crystal  case  method  remark  isotropic hyperfine constant a of the ¹H nucleus [MHz]  axial component b of the ¹H hyperfine tensor (with A∥ = a + 2b) [MHz]  Voronoi spin population of the atom [electrons]  spin-up minus spin-down s occupation in the atom's PAW sphere [electrons]  local p-channel spin population (PAW-sphere projection) [electrons]
corundum (Al2O3)  Y_{Al}–H_{i} center, charge 0, spin 1/2, about C1 symmetry, nucleus: H with 2 Al at 1.91 to 2.00 Å and 6 O at 2.00 to 2.11 Å, part of the defect and with the most spin  HSE06  this charge is never the stable one  1413  7.41  0.662  0.367  0.001